[HSE06] Sn2SSe (space group R-3m), (11-20) surface, 4.1 Å film: computed minimum direct band gap = 2.039 eV
[PBEsol] dhcp Co(0001) surface, 4.0 Å film: mean NN distance = 2.357 Å, film thickness measured between the outermost atomic centers = 1.885 Å, shortest interatomic distance = 2.357 Å
[HSE06@PBE] AlAsN2O(010) surface (space group Cc), 11.6 Å film: conduction band minimum below the vacuum level = 3.66 eV
[SCAN] zinc-blende CdS (space group F-43m), (110) surface, 10.3 Å film: ionisation energy = 6.23 eV [observed: CdS (phase not stated): ionisation energy 6.7 eV (single crystal, (110) face, 1x1 surface)]
[PBEsol] Zr2NbC2N (space group P-3m1): E_form = -1.21 eV atom⁻¹
[optB88-vdW] Al2Cu(0001) surface (space group P-3m1), 12.4 Å film (remark: doubtful: it includes the strain energy of another functional's geometry): γ_surf = 1.19 J m⁻²
[r²SCAN] Ga5PAs4 (space group Cm), neutral Ga vacancy (next to 2 As and 2 P), 30-atom cell: mean radial displacement of the defect's first coordination shell (positive outward) = -0.183 Å, maximum host-atom displacement = 0.277 Å
[HSE06] SnGe3Te4 (space group Cm), (010) surface, 4.2 Å film: computed energy band gap = 0.80 eV
[HSE06] Sb2Te3 (space group R-3m), neutral Te-on-Sb antisite, under -1% of biaxial strain in the (0001) plane, 35-atom cell: total spin moment per cell = 3 μ_B, highest spin moment of any atom = 0.386 μ_B
[BLYP] ZrTi4N5(100) surface (space group C2/m), 13.1 Å film (remark: doubtful: it includes the strain energy of another functional's geometry): γ_surf = 2.23 J m⁻²
[PET-OMAD-S (machine-learned potential)] ZrBe5 (space group R32): highest Γ-point phonon frequency of the simulation cell = 561.0 cm-1
[MACE-MPA-0 (machine-learned potential)] CrFeAs(100) surface (space group P4/nmm), 7.1 Å film: γ_surf = 1.38 J m⁻²
[HSE06] As2S3, neutral S vacancy (site 1 of 2) in a sheet, 30-atom cell: conduction band minimum below the vacuum level = 3.96 eV
[PBE] SiWN2 (space group P3m1), (11-20) surface, 7.2 Å film: γ_surf = 1.84 J m⁻²
[r2SCAN+rVV10] Mo3ReS8 (space group Cm) (remark: doubtful: it includes the strain energy of another functional's geometry): E_form = -0.88 eV atom⁻¹
[PBEsol] RbKSn2O3 (space group R-3m): V/N = 22.0 Å³ per atom